Calculated properties

AuPd$_4$Ca$_5$ (P4/mmm, no. 123) / r2SCAN meta-GGA / Pd 4d electron count per atom (filled states): 9.7 / barycentre of the filled part of the Pd 4d band referenced to the Fermi energy: -2.69 eV / Au 5d electron count per atom (filled states): 9.9 / barycentre of the filled part of the Au 5d band referenced to the Fermi energy: -4.76 eV